First-principles data

formula, system, functional, rise of the Ni (at 129.4 fs) [Å], rise of the Ni (at 180.05 fs) [Å]
adsorbate-free NiAl(110), "recoil ejection of Ni from the surface, kick along the outward normal to the Ni atom, which has 4 Ni-Ni and 6 Ni-Al bonds to the surface and lies 0.17 Å below the highest atom, 0.92 nm² cell at 0 K, one trajectory after a recoil of 6.227 eV", r²SCAN molecular dynamics, 3.52, 4.03